{"compound": "Mg2SnSiAs4", "space_group": "I-4", "system": "-1% biaxial strain in the (100) plane", "method": "DFT (LDA)", "volume [Å³ per atom]": 24.5}